Simulation summary

amorphous phase of In-Ga-Zn-O with 3:2:1 cation stoichiometry, In atom (bonded to 6 O; 3.85 Å from the defect) at an O vacancy holding one H (charge -1; as H on metal; the missing O was bonded to 1 In, 1 Ga and 1 Zn; nearest metals In at 1.9 Å, Ga at 2.0 Å, Zn at 2.4 Å, In at 2.5 Å and Ga at 3.0 Å) by LAK on r²SCAN geometries (remark: such values missed their lab check, which had only other elements; a learned potential made the glass; it may ionize in a larger cell; metals trap two of the electrons, and in HSE06 such forms are almost never as stable as charge +1; includes a lasting rearrangement of the glass) => ¹¹⁵In quadrupolar coupling constant C_Q -215 MHz